We ran r2SCAN with semicore states on an In atom (bonded to 5 O at 2.06 to 2.47 Å) in amorphous In-Ga-O with In:Ga = 2:1 (defect-free, quenched sample 3) (remark: such values missed their lab check, which had only other elements; a learned potential made the glass) and found that its ¹¹⁵In NQCC (C_Q) is 372 MHz.
When an In atom (bonded to 6 O at 2.14 to 2.23 Å) in amorphous In-Ga oxide (In:Ga = 3:1) (defect-free, quenched sample 5) is calculated with LAK on r2SCAN geometries (remark: such values missed their lab check, which had only other elements; a learned potential made the glass; the sign means little, as η is near 1), the ¹¹⁵In NQCC (C_Q) is -47 MHz.